Simulation summary

Calculations on randomly placed Ta atoms on Sc sites in cubic Al₃Sc (scandium trialuminide) (Pm3̄m, No. 221) (12.0 defects per 100 lattice sites, i.e. 48% of the Sc sublattice) with DFT (PBEsol) yield a typical spacing from one tantalum atom to the closest other tantalum atom of 4.01 angstrom, a typical nearest-neighbor distance from Ta to Sc of 3.99 angstrom, a typical nearest-neighbor distance from Ta to Al of 2.79 angstrom, a typical spacing from one scandium atom to the closest other scandium atom of 4.00 angstrom, a typical nearest-neighbor distance from Sc to Al of 2.84 angstrom and a typical spacing from one aluminum atom to the closest other aluminum atom of 2.81 angstrom.

Calculations on Ir₆₅Ta₃₅ (amorphous) (generated by melt quenching) with DFT (PBEsol) (remark: a learned potential made the glass) yield a representative Ta-to-nearest-Ta distance of 3.06 angstrom, a typical distance from Ta to its nearest Ir neighbor of 2.57 angstrom and a representative Ir-to-nearest-Ir distance of 2.63 angstrom.

Calculations on Ta₂₄Ti₃₆N₄₀ (amorphous) (generated by melt quenching) with DFT (PBEsol) (remark: a learned potential made the glass) yield a representative Ta-to-nearest-Ta distance of 2.82 angstrom, a typical distance from Ta to its nearest Ti neighbor of 2.78 angstrom, a typical distance from Ta to its nearest N neighbor of 2.08 angstrom, a representative Ti-to-nearest-Ti distance of 2.75 angstrom, a typical distance from Ti to its nearest N neighbor of 2.01 angstrom and a representative N-to-nearest-N distance of 2.72 angstrom.